clean TiN (100) facet, reaction [C2H3O2]* + MoO2Br2 → Br* + [C2H3O2]MoO2Br* at a full inhibitor layer of acetic acid (bound by AcOH → C2H3O2* + ½ H2; 5.6 per nm²), 1.78 nm² periodic slab, gas held at 10 Pa
functional: transition-state theory on r2SCAN+rVV10
remark: not checked against measurements; from a constrained structure, not a true saddle; in the adsorbed product the ligand only bridges to the surface; the constraint may raise the top; with estimated vibrations
log10 of the reverse rate constant in s⁻¹ (400 °C): 7.6

bare W(110), reaction SiMe2Cl2 → SiC2H6* + Cl* + Cl* (in which further bonds part too; SiMe2Cl2 = dichlorodimethylsilane), 1.13 nm² cell, gas at 10 Pa
functional: transition-state theory on r2SCAN+rVV10
remark: this method missed its lab check on sticking probabilities; other bonds change too
log10 of the reverse rate constant in s⁻¹ (250 °C): -17.4